Calculated properties

r2SCAN+rVV10 gives a short-circuited Al(001)/PbTiO3(001)/Al(001) capacitor with a tetragonal P4mm film (16 cation planes thick, ending in TiO2 below and PbO above, fcc Al strained to fit the film, abrupt single-domain model, polarized toward the top interface, planes counted from the interface that the polarization points away from) (remark: not checked against measurements) a density of states at the Fermi level in cation plane 13 of 0.0026 per eV per cation, a density of states at the Fermi level in cation plane 14 of 0.0079 per eV per cation, a density of states at the Fermi level in cation plane 15 of 0.062 per eV per cation and a density of states at the Fermi level in cation plane 16 of 0.28 per eV per cation.